Calculated properties

SiBr3 adsorbed on Si-terminated C49-TiSi2(021) (axes a < c < b)
functional: rev-vdW-DF2
remark: some starts fell apart, so it may be short-lived
shortest bond from adsorbate Si to surface Si: 2.34 Å
longest Br-Si bond length within the adsorbate: 2.26 Å

SiH adspecies on the Si termination of TaSi2(10-12)
functional: rev-vdW-DF2
shortest bond from adsorbate Si to surface Si: 2.43 Å
shortest bond from adsorbate Si to surface Ta: 2.68 Å
Si-H bond length within the adsorbate: 1.50 Å

cyclo[CH(SiH)CHCHCHCH] adsorbed on Ni/Si-terminated NiSi(010) (axes b < a < c)
functional: rev-vdW-DF2
shortest bond from adsorbate Si to surface Si: 2.33 Å
shortest bond from adsorbate Si to surface Ni: 2.36 Å
shortest bond from adsorbate C to surface Si: 1.93 Å
shortest bond from adsorbate C to surface Ni: 2.15 Å
Si-H bond length within the adsorbate: 1.50 Å
Si-C bond length within the adsorbate: 1.96 Å

SiH2SiH2 adsorbed on Mo/Si-terminated tetragonal MoSi2(110)
functional: rev-vdW-DF2
shortest bond from adsorbate Si to surface Si: 2.36 Å
shortest bond from adsorbate Si to surface Mo: 2.56 Å
shortest bond from adsorbate H to surface Mo: 1.85 Å
longest Si-H bond length within the adsorbate: 1.71 Å
Si-Si bond length within the adsorbate: 2.36 Å

SiI adsorbed on Si-terminated tetragonal WSi2(112)
functional: rev-vdW-DF2
shortest bond from adsorbate Si to surface Si: 2.30 Å
shortest bond from adsorbate Si to surface W: 2.52 Å
Si-I bond length within the adsorbate: 2.48 Å

SiH2Cl adsorbed on Si-terminated CoSi2(111) precovered with 16.1 Si per nm², 1.12 nm² cell
functional: rev-vdW-DF2
shortest bond from adsorbate Si to surface Si: 2.36 Å
Si-H bond length within the adsorbate: 1.49 Å
Si-Cl bond length within the adsorbate: 2.08 Å

cyclo[C(CH3)(SiH)CHCHCHCH] adsorbed on Sc/Si-terminated ScSi(010) (axes c < a < b)
functional: rev-vdW-DF2
remark: the program warned about an electronic state
shortest bond from adsorbate Si to surface Si: 2.43 Å
shortest bond from adsorbate Si to surface Sc: 2.65 Å
shortest bond from adsorbate H to surface Sc: 2.06 Å
shortest bond from adsorbate C to surface Sc: 2.75 Å
longest C-C bond length within the adsorbate: 1.54 Å
C-Si bond length within the adsorbate: 1.97 Å

surface-bound Si2 on PtSi (011) in the b < a < c axis setting, Si-terminated
functional: rev-vdW-DF2
shortest bond from adsorbate Si to surface Si: 2.34 Å
shortest bond from adsorbate Si to surface Pt: 2.50 Å
Si-Si bond length within the adsorbate: 2.41 Å

cyclo[C(CH3)(SiI)CHCHCHCH] adsorbed on Si-terminated ZrSi2(021) (axes c < a < b)
functional: rev-vdW-DF2
shortest bond from adsorbate Si to surface Si: 2.41 Å
shortest bond from adsorbate Si to surface Zr: 2.75 Å
shortest bond from adsorbate C to surface Si: 1.97 Å
longest C-C bond length within the adsorbate: 1.57 Å
C-Si bond length within the adsorbate: 1.96 Å
Si-I bond length within the adsorbate: 2.55 Å

SiH3 adsorbed on Ru(0001) precovered with 11.8 Si per nm², 1.02 nm² cell
functional: rev-vdW-DF2
remark: the surface itself rearranges; the layer rearranges into a lower form than its reference
shortest bond from adsorbate Si to surface Si: 2.35 Å
longest Si-H bond length within the adsorbate: 1.50 Å

SiH3SiH adsorbate on the Si termination of TiSi(210) (axis convention b < c < a)
functional: rev-vdW-DF2
shortest bond from adsorbate Si to surface Si: 2.38 Å
shortest bond from adsorbate Si to surface Ti: 2.51 Å
shortest bond from adsorbate H to surface Ti: 1.88 Å
longest Si-H bond length within the adsorbate: 1.63 Å
Si-Si bond length within the adsorbate: 2.66 Å

SiF adspecies on the Si termination of NiSi2(111)
functional: rev-vdW-DF2
shortest bond from adsorbate Si to surface Si: 2.40 Å
shortest bond from adsorbate Si to surface Ni: 2.53 Å
F-Si bond length within the adsorbate: 1.63 Å